Computed values

With r2SCAN, we obtain for the (112̄) surface plane of Ac3 Be4 Nd1 O10 in P1 (remark: may be polar) a surface formation energy of 1.42 J m⁻².
Calculations on the (111) surface of GdTaO3 in P21 with r2SCAN (remark: may be polar) yield a surface formation energy of 1.56 J m⁻².
Calculations on the (116) surface plane of Bi3 Co1 Hf3 Rh2 in I4̄m2 (no spin) with r2SCAN yield a surface formation energy of 1.50 J m⁻².
Calculations on the (011̄2) surface plane of Gd1 Lu1 O3 in R3c with r2SCAN yield a surface formation energy of 1.22 J m⁻².
Calculations on the (011̄3) surface plane of bismuth tellurobromide (BiTeBr) in P3m1 with r2SCAN+rVV10 (remark: may be polar) yield a surface formation energy of 0.37 J m⁻².
With r2SCAN, we obtain for the (001) surface of NbRuB in Pmma a surface formation energy of 3.13 J m⁻².
Calculations on the (001) surface plane of Ag1 In5 Te8 in P4̄2m with r2SCAN+rVV10 (remark: may be polar) yield a surface formation energy of 0.36 J m⁻².
With r2SCAN+rVV10, we obtain for the (11-1) surface of Mg2Sn2As3P in C2 a surface formation energy of 0.80 J m⁻².
With r2SCAN, we obtain for the (0001) surface plane of C1 Hf3 K1 N4 Y1 in R3̄m (remark: may be polar) a surface formation energy of 0.82 J m⁻².
With r2SCAN+rVV10, we obtain for the (031) surface of GeAs2S in Pmn21 (remark: may be polar) a surface formation energy of 0.50 J m⁻².
With r2SCAN, we obtain for the (001) surface plane of Li2 O1 Sr1 in P4/nmm a surface formation energy of 0.47 J m⁻².
With r2SCAN+rVV10, we obtain for the (102) surface plane of Ag2 Al1 In1 Te4 in I4̄ a surface formation energy of 0.45 J m⁻².
With r2SCAN+rVV10, we obtain for the (101) surface of LiGaGeSe4 in I-4 (remark: may be polar) a surface formation energy of 0.56 J m⁻².
With r2SCAN, we obtain for the (213̄1) surface plane of Mo1 N4 V3 in P6̄m2 a surface formation energy of 3.13 J m⁻².
Calculations on the (012) surface of VSi2 in F222 with r2SCAN yield a surface formation energy of 2.13 J m⁻².
Calculations on the (10-11) surface of TeO2 in P3221 with r2SCAN yield a surface formation energy of 0.57 J m⁻².
With PBEsol, we obtain for the (212) surface plane of Nb1 Ru2 Ti1 in P4/mmm a surface formation energy of 2.71 J m⁻².
Calculations on the (101) surface plane of Ag3 Au1 Ge2 Mg2 Te8 in P4̄ with r2SCAN+rVV10 yield a surface formation energy of 0.39 J m⁻².
With r2SCAN+rVV10, we obtain for the (111) surface plane of C15 TaV₂ in Fd3̄m a surface formation energy of 3.21 J m⁻².
Calculations on the (30-34) surface of Zr6BeB11 in P-62m with r2SCAN yield a surface formation energy of 3.13 J m⁻².
With PBEsol, we obtain for the (130) surface plane of C4 Ca1 W4 in I4/m a surface formation energy of 2.31 J m⁻².
Calculations on the (102) surface of AgCuGa2Se4 in I-4 with r2SCAN yield a surface formation energy of 0.41 J m⁻².
Calculations on the (210) surface of Ir8Pt8BeSi7 in F-43m with r2SCAN yield a surface formation energy of 2.30 J m⁻².
Calculations on the (010) surface of CuCdBS3 in Cc with r2SCAN+rVV10 yield a surface formation energy of 0.74 J m⁻².